{"compound": "amorphous InGaZnO4", "system": "O atom (neighbours Ga at 1.85 Å (which has 4 O), Ga at 1.95 Å (5 O), In at 2.11 Å (4 O); 2.51 Å from the defect) at an O vacancy (charge +1; the missing O was bonded to 3 In and 1 Ga; nearest metals In at 2.1 Å, In at 2.2 Å, In at 2.3 Å, Ga at 2.3 Å and Ga at 3.3 Å)", "method": "HSE06 on r2SCAN geometries", "remark": "not checked against measurements; a learned potential made the glass; it may ionize in a larger cell; this form is never the stable one in HSE06", "isotropic ¹⁷O hyperfine coupling [MHz]": -67.1, "principal ¹⁷O hyperfine value (smallest in size) [MHz]": -60.6, "principal ¹⁷O hyperfine value (middle in size) [MHz]": -60.7, "principal ¹⁷O hyperfine value (largest in size) [MHz]": -79.9}
{"compound": "amorphous In-Ga-Zn-O (In:Ga:Zn = 1:1:2)", "system": "O atom (neighbours Zn at 1.98 Å (which has 4 O), Zn at 2.00 Å (4 O), In at 2.17 Å (6 O), In at 2.22 Å (6 O); 4.87 Å from the defect) at interstitial H (charge 0; as H on metal; nearest metals Zn at 1.7 Å, Zn at 2.0 Å, Ga at 2.6 Å, Ga at 3.3 Å and In at 3.3 Å)", "method": "DFT (r2SCAN)", "remark": "a learned potential made the glass; the structure isn't a minimum in HSE06; this form is never the stable one in HSE06", "isotropic ¹⁷O hyperfine coupling [MHz]": -10.8, "principal ¹⁷O hyperfine value (smallest in size) [MHz]": -0.2, "principal ¹⁷O hyperfine value (middle in size) [MHz]": -0.4, "principal ¹⁷O hyperfine value (largest in size) [MHz]": -31.9}
{"compound": "amorphous GaZnO_x (Ga/Zn = 1/5)", "system": "O atom (neighbours Ga at 1.85 Å (which has 3 O), Ga at 1.93 Å (5 O), Zn at 2.10 Å (4 O), Zn at 2.20 Å (4 O); 2.34 Å from the defect) at an O vacancy holding one H (charge 0; as H on metal; the missing O was bonded to 1 Ga and 3 Zn; nearest metals Ga at 1.7 Å, Zn at 2.1 Å, Zn at 2.1 Å, Zn at 2.5 Å and Ga at 3.2 Å)", "method": "HSE06 on r2SCAN geometries", "remark": "not checked against measurements; a learned potential made the glass; this form is never the stable one in HSE06", "isotropic ¹⁷O hyperfine coupling [MHz]": -59.8, "principal ¹⁷O hyperfine value (smallest in size) [MHz]": -46.5, "principal ¹⁷O hyperfine value (middle in size) [MHz]": -46.9, "principal ¹⁷O hyperfine value (largest in size) [MHz]": -86.1}
{"compound": "amorphous In-Ga-Zn-O (In:Ga:Zn = 2:1:3)", "system": "O atom (neighbours Zn at 2.05 Å (which has 5 O), Zn at 2.08 Å (4 O), In at 2.16 Å (5 O), In at 2.16 Å (5 O); 3.47 Å from the defect) at an O vacancy (charge +1; the missing O was bonded to 2 In and 2 Zn; nearest metals In at 1.8 Å, Zn at 1.8 Å, Zn at 2.4 Å, In at 2.4 Å and Zn at 3.7 Å)", "method": "DFT (r2SCAN)", "remark": "not checked against measurements; a learned potential made the glass; it may ionize in a larger cell; this form is never the stable one in HSE06", "isotropic ¹⁷O hyperfine coupling [MHz]": -41.4, "principal ¹⁷O hyperfine value (smallest in size) [MHz]": -31.7, "principal ¹⁷O hyperfine value (middle in size) [MHz]": -31.9, "principal ¹⁷O hyperfine value (largest in size) [MHz]": -60.7}